Calculated properties

1. B2 In1 O6 Y1 (R-3, rhombohedral): r2SCAN average Y Bader charge 2.34 e, average In Bader charge 2.06 e, average B Bader charge 2.42 e, average O Bader charge -1.54 e